DFT-r2SCAN predicts that LiMgGaF6 (P-31c) has a volume of 10.1 Å3/atom.
r²SCAN+rVV10 gives Co2 O6 Sb1 Tl1 (C2/m) a volume of 14.5 Å3/atom.
DFT-HSE06 gives K2MnO2 (Immm) a volume of 16.4 Å3/atom.
DFT-HSE06 gives Ba2SF2 (P-3m1) a volume of 25.0 Å3/atom.